Calculated properties

r2SCAN+rVV10 run on La3Au3Bi4 (space group I-43d), T/K = 300 finished: lattice thermal conductivity (k_L) = 1.6 W/(m·K), lattice thermal conductivity κ_pure of isotopically pure material = 1.6 W/(m·K), κ_L at 100 nm grain size = 0.98 W/(m·K), lattice heat diffusivity = 1.1 mm²/s, volumetric heat capacity at constant volume = 1.48 MJ/(m³ K), mode-heat-capacity-weighted average anharmonic linewidth as a percentage of frequency = 1.4
DFT-r2SCAN run on KNaReH9 (space group Pnma), T/K = 300 finished: lattice thermal conductivity (k_L) = 2.1 W/(m·K), lattice thermal conductivity κ_pure of isotopically pure material = 2.1 W/(m·K), κ_L at 100 nm grain size = 1.7 W/(m·K), lattice heat diffusivity = 1.2 mm²/s, volumetric heat capacity at constant volume = 1.78 MJ/(m³ K), mode-heat-capacity-weighted average anharmonic linewidth as a percentage of frequency = 7.8